{"compound": "NiAuSn2", "space_group": "Pmmn", "method": "DFT-PBEsol", "volume [A^3/atom]": 20}
{"compound": "Ba₃RhC₃N₃", "space_group": "P6₃/m", "system": "(0001) facet, 5.7 Å thin film", "method": "DFT (r2SCAN)", "electron affinity [eV]": 1.4}
{"compound": "MgLa₂Ir₃Ge₄", "space_group": "C222", "system": "Sb_Ge (site 1 of 3), 1 out of 12", "method": "DFT (r2SCAN)", "N(E) within ~0.4 eV of EF [states/eV per atom]": 0.524}
{"compound": "W5Mo3", "space_group": "P4/mmm", "system": "(110) surface, 6.7 Å film", "method": "HSE12s", "E_vac − EF [eV]": 4.9}
{"compound": "Ca₂AuGa", "space_group": "Fm3̄m", "system": "Heᵢ×, 32-atom cell, μi = μi(pure element)", "method": "PET-MAD-S 1.6 (machine-learned potential)", "formation energy E_f [eV]": 1.6}
{"compound": "Pb₂CdO₂I₂", "space_group": "C2/m", "system": "freestanding sheet, 1-layer", "method": "r²SCAN+rVV10", "formation energy [eV atom⁻¹]": -1.1}
{"compound": "V-phase Sc₂AlSi₂", "method": "DFT (r2SCAN)", "N(E) within ~0.4 eV of EF [states/eV per atom]": 0.347, "polycrystalline shear modulus in the Voigt-Reuss-Hill approximation [GPa]": 79.55, "E_VRH [GPa]": 191.4, "elastic tensor component C11 [GPa]": 194.7, "elastic tensor component C12 [GPa]": 69.19, "elastic tensor component C13 [GPa]": 65.80}
{"compound": "Be2Zn3SSe4", "space_group": "I-4m2", "system": "(100) surface, 7.6 Å film", "method": "SevenNet-l3i5 (machine-learned potential)", "surface energy [J m⁻²]": 0.3}
{"compound": "CsTl₄I₅", "space_group": "Immm", "system": "(100) facet, 9.9 Å thin film", "method": "DFT (r2SCAN)", "computed energy band gap [eV]": 3.2}
{"compound": "Zr₂CrN₃", "space_group": "Immm", "system": "(001) facet, 9.3 Å thin film", "method": "DFT (LDA)", "net spin moment [μB per atom]": 0.5}
{"compound": "Sr₂CaPt₇Al₂", "space_group": "R3̄m", "method": "hybrid DFT (HSE06)", "N(E) within ~0.4 eV of EF [states/eV per atom]": 0.276}
{"compound": "VSn₂", "space_group": "P6₂22", "method": "DFT (r2SCAN)", "N(E) within ~0.4 eV of EF [states/eV per atom]": 0.413, "spin polarization near EF [%]": -16.31, "polycrystalline shear modulus in the Voigt-Reuss-Hill approximation [GPa]": 58.92, "E_VRH [GPa]": 147.9, "elastic tensor component C11 [GPa]": 169.9, "elastic tensor component C12 [GPa]": 65.72}
{"compound": "UMo2O6", "space_group": "C2/m", "method": "DFT-PBEsol", "remark": "doubtful", "N(E) within ~0.4 eV of EF [states/eV per atom]": 0.742, "spin polarization near EF [%]": 61.28}
{"compound": "Pd₂SnSe₃", "space_group": "P3̄m1", "system": "(0001) facet, 10.0 Å thin film", "method": "HISS", "N(E) within ~0.2 eV of EF [states/eV per atom]": 0.482}
{"compound": "Mg5ZnGa4", "space_group": "P4/mmm", "system": "neutral Ga vacancy (site 2 of 2), 40-atom cell", "method": "HSEsol", "N(E) within ~0.4 eV of EF [states/eV per atom]": 0.319}
{"compound": "ordered GaP₀.₇₅As₀.₂₅", "space_group": "Cmc2₁", "system": "Vac_As×, supercell size: 32 atoms", "method": "r²SCAN+rVV10", "computed width of the largest electronic gap close to EF [eV]": 0.430, "computed gap between the highest occupied and lowest unoccupied levels [eV]": 0.000, "measured": "GaP0.75As0.25 (alloy, F-43m): band gap = 2.12 eV (300 K, indirect, single-crystal epitaxial film, optical measurement)"}